First-principles data

## Nb2VFe in P4/mmm, no. 123
OFR2 results
remark: doubtful: it includes the strain energy of another functional's geometry
mixing enthalpy with respect to P4/mmm Nb3Fe and P4/mmm V3Fe: 9.680 meV/atom